DFT results

formula; symmetry; system; method; remark; result
diffusion of the pair of substitutional B and a vacancy on Si sites along the coincidence interface of C54 TiSi2(001) with Si-terminated 3C-SiC(111); -; surface meshes matched 3:7, azimuthal rotation 10.7°, epitaxial strains in SiC of 1.6% and 1%, Miller indices for a < b < c; DFT-PBEsol; "the same calculation in r2SCAN missed its lab check; an idealized interface"; "migration barrier (along [110]) 1.88 eV; migration barrier (in the plane, perpendicular to [110]) 1.88 eV; migration barrier in the easiest direction minus the bulk's 0.92 eV; migration barrier in the easiest direction minus the bulk's, plus the segregation energy -1.73 eV"
diffusion of the pair of substitutional Zr and a vacancy on Al sites in bulk L12 Al3Sc; -; -; DFT (r2SCAN); not checked against measurements; migration barrier 1.16 eV
cubic WN; No. 221; interstitial sodium (Na_{i}) diffusion; RPBE on r²SCAN geometries; not checked against measurements; "migration barrier (in all three dimensions) 6.49 eV; solution energy at the highest saddle (against bulk Na) 7.72 eV"
TaC; Fm-3m; Os migration by the interstitial mechanism; DFT (r2SCAN); not checked against measurements; "migration barrier (in all three dimensions) 1.32 eV; solution energy at the highest saddle (against bulk Os) 11.43 eV"
hexagonal NbN; No. 187; vacancy-mediated nickel diffusion, substitutional on the Nb site, paired with V_Nb; RPBE on r²SCAN geometries; "not checked against measurements; activation energies built on it missed their lab check"; "migration barrier (within the (001) plane) 2.47 eV; upper bound on the migration barrier (in all three dimensions) 3.33 eV; top of the highest hop in which the guest moves (above the lowest guest-vacancy pair) 1.37 eV"
hexagonal MoP; No. 187; interstitial nickel (Ni_{i}) diffusion; HSE06 on r²SCAN geometries; "not checked against measurements; a hybrid on so coarse a k-mesh is unreliable in a metal"; migration barrier (along [001]) 2.19 eV
TiN; Fm-3m; Sn migration by the interstitial mechanism; RPBE on r²SCAN geometries; not checked against measurements; "migration barrier (in all three dimensions) 1.79 eV; solution energy at the highest saddle (against bulk Sn) 15.91 eV; energy of the true interstitial above the lowest form, where it takes a host atom's site 0.65 eV; migration barrier as a true interstitial, never resting on a host atom's site 1.14 eV"
cubic AuAl2; No. 225; vacancy-mediated ruthenium diffusion, substitutional on the Al site, paired with V_Al; DFT (r2SCAN); "not checked against measurements; an upper bound; activation energies built on it missed their lab check"; "migration barrier (in all three dimensions) 2.55 eV; top of the highest hop in which the guest moves (above the lowest guest-vacancy pair) 2.10 eV"
diffusion of the pair of substitutional Mn and a vacancy on Rh sites along the Σ3 (111)[1-10] symmetric tilt grain boundary in CsCl-type RhAl; -; -; RPBE; "not checked against measurements; a path might leave an antisite behind"; "migration barrier (along [1-10]) 2.00 eV; migration barrier (along [11-2]) 2.00 eV; migration barrier in the easiest direction minus the bulk's -1.22 eV; migration barrier in the easiest direction minus the bulk's, plus the segregation energy -1.48 eV"
hexagonal NbB2; No. 191; vacancy-mediated gallium diffusion, substitutional on the Nb site, paired with V_Nb; PBEsol on r²SCAN geometries; "not checked against measurements; activation energies built on it missed their lab check"; "migration barrier (within the (001) plane) 4.81 eV; upper bound on the migration barrier (in all three dimensions) 8.34 eV; top of the highest hop in which the guest moves (above the lowest guest-vacancy pair) 4.81 eV"
diffusion of the O self-interstitial along the (001) twin boundary in monoclinic HfO2; -; defect charge state -2; hybrid DFT (HSE06); "the same calculation in r2SCAN missed its lab check; no finite-size charge correction"; "migration barrier (along [100]) 1.09 eV; migration barrier (along [010]) 1.09 eV; migration barrier in the easiest direction minus the bulk's 0.85 eV"
diffusion of the pair of substitutional S and a vacancy on Si sites along the coincidence interface of tetragonal MoSi2(110) with N-terminated WC-type TaN(0001); -; lattices matched 4:9 by surface cells, in-plane rotation 0.1°, TaN lattice strained to fit by 2.8% and 2.5%; RPBE; "the same calculation in r2SCAN missed its lab check; an idealized interface"; "migration barrier (along [-111]) 2.15 eV; migration barrier (in the plane, perpendicular to [-111]) 2.15 eV; migration barrier in the easiest direction minus the bulk's 1.10 eV; migration barrier in the easiest direction minus the bulk's, plus the segregation energy -0.17 eV"